First-principles data

Crystal, Space group, experiment, Method, Result
potassium beryllium phosphate, Pna21, -, DFT-HSE06, calculated min. direct gap 7.21 eV
CdLuCsTe3, Cmcm, "density = 6.106 g/cm³ (orthorhombic, X-ray density)", HSEsol, calculated min. direct gap 2.18 eV; calculated energy gap including spin-orbit interaction 1.81 eV; density 6.18 g/cm3; energy relative to the most stable decomposition products -9 meV atom⁻¹
K5La4Si4O16F, I-4, -, DFT-HSE06, calculated min. direct gap 6.92 eV
Rb2Te3, Pnma, -, DFT-HSE06, calculated min. direct gap 1.63 eV; calculated energy gap including spin-orbit interaction 1.36 eV